First-principles data

| Crystal | Symmetry | System | Method | Remark | Result |
|---|---|---|---|---|---|
| tetragonal SrPt₂Zn₄ | P4₂/mnm, #136 | point defect Va(Pt)⁰, 28-site supercell | r²SCAN+SOC | - | N(E) within ~0.4 eV of EF 0.300 states/eV per atom |
| monoclinic Mg₅In₂Ga | C2/m, #12 | point defect Mgᵢ⁰, 32-site supercell | DFT (LDA) | - | N(E) within ~0.4 eV of EF 0.344 states/eV per atom |
| Fe₂Ge | - | film, in (101̄0) orientation,, around 11 Å in thickness | DFT-PBEsol | - | N(E) within ~0.2 eV of EF 0.807 states/eV per atom; spin polarization near the Fermi level -56.97 %; maximum site-projected spin moment 2.542 Bohr magnetons |
| tetragonal lanthanum vanadate | - | point defect K(La), 1 out of 6 | r²SCAN0 | doubtful | net magnetic moment of the simulation cell (spin only) 2 Bohr magnetons; maximum site-projected spin moment 0.524 Bohr magnetons |
| rhombohedral Li₄BaBi₂ | R3̄m, #166 | (101̄0)-oriented surface, 5.6 Å slab | HSE12 | doubtful: it includes the strain energy of another functional's geometry | surface energy per unit area 0.56 J/m² |
| orthorhombic Ca₂Pt₃AlSi₄ | C222, #21 | point defect Ni(Pt) (4-fold site), 1 out of 9 | DFT-PBEsol | - | N(E) within ~0.4 eV of EF 0.370 states/eV per atom |
| rhombohedral Zr₆InC | R3̄, #148 | point defect N(C), 1 out of 4 | WC | - | N(E) within ~0.4 eV of EF 1.009 states/eV per atom |
| tetragonal FeSb₂O₆ | P4₂/mnm, #136 | (100)-oriented surface, 7.0 Å slab | DFT-HSE06 | doubtful: it includes the strain energy of another functional's geometry | surface energy per unit area 1.31 J/m² |